Fe at the Σ9 (114)[1-10] symmetric tilt grain boundary in bcc Mo, substituting on the most compressed Mo site, one solute atom per 0.84 nm² by r²SCAN (remark: this method missed its lab check) → solute segregation energy, referenced to a substitutional site in bulk Mo (negative values favour segregation) -0.80 eV